- ordered Ba0.5Sr0.25Ca0.25Se (space group P2/m), 300 K: r2SCAN+rVV10 50% quantile of the κ_L-weighted phonon frequency distribution for a 100 nm grain size 60 cm-1, 90% quantile of the κ_L-weighted phonon frequency distribution for a 100 nm grain size 110 cm-1
- KZn(CO3)F (space group P-6c2), electrons: HSE06 + spin-orbit coupling max. power factor/τ (T = 300 K) 3.2 ×10¹⁰ W/(m K² s), max. power factor/τ (T = 600 K) 8.9 ×10¹⁰ W/(m K² s), max. power factor/τ (T = 900 K) 16 ×10¹⁰ W/(m K² s)